DFT results

Nb3GaGe (space group Pmc21); r²SCAN; energy release (−ΔE) on reactive uptake of H2: 0.71 eV per molecule; gravimetric H2 uptake in the first step: 0.08 %
CrB-type ScSi; r²SCAN; energy release (−ΔE) on reactive uptake of H2: 0.51 eV per molecule; gravimetric H2 uptake in the first step: 2.76 %
La3RuGe2 (space group Pnma); r²SCAN (remark: the crystal is unstable); energy release (−ΔE) on reactive uptake of H2: 1.91 eV per molecule